{"formula": "amorphous 77.3SiO2–22.7Y2O3 (mol%)", "xc": "r2SCAN meta-GGA", "remark": "a learned potential made the glass", "static relative permittivity": 8.426}
{"formula": "amorphous 55.7In2O3-18.3Ga2O3-26.1SnO2 (mol%)", "xc": "r2SCAN meta-GGA", "remark": "a learned potential made the glass", "static relative permittivity": 14.323}
{"formula": "amorphous 66ZnO–25SiO2–9WO3 (mol%)", "xc": "r2SCAN meta-GGA", "remark": "a learned potential made the glass", "static relative permittivity": 9.560}
{"formula": "a-Ge32Sb5Te63", "xc": "r2SCAN meta-GGA", "remark": "a learned potential made the glass", "static relative permittivity": 30.819}
{"formula": "a-Si33Se67", "xc": "r2SCAN meta-GGA", "remark": "a learned potential made the glass", "static relative permittivity": 5.817}
{"formula": "amorphous 45.2HfO2–13Ta2O5–41.8TeO2 (mol%)", "xc": "r2SCAN meta-GGA", "remark": "a learned potential made the glass", "static relative permittivity": 18.837}
{"formula": "a-As19S73Te8", "xc": "r2SCAN meta-GGA", "remark": "a learned potential made the glass", "static relative permittivity": 8.217}
{"formula": "a-Ge12Sb11Te50Se27", "xc": "r2SCAN meta-GGA", "remark": "a learned potential made the glass", "static relative permittivity": 23.789}
{"formula": "amorphous 42.9La2O3–49.6TiO2–7.5Al2O3 (mol%)", "xc": "r2SCAN meta-GGA", "remark": "a learned potential made the glass", "static relative permittivity": 21.187}
{"formula": "a-Si24S53Se13Te10", "xc": "r2SCAN meta-GGA", "remark": "a learned potential made the glass", "static relative permittivity": 5.984}
{"formula": "amorphous 60.4Al2O3–19.8La2O3–19.8HfO2 (mol%)", "xc": "r2SCAN meta-GGA", "remark": "a learned potential made the glass", "static relative permittivity": 13.594}
{"formula": "amorphous 61.3Ta2O5–38.7HfO2 (mol%)", "xc": "r2SCAN meta-GGA", "remark": "a learned potential made the glass", "static relative permittivity": 18.527}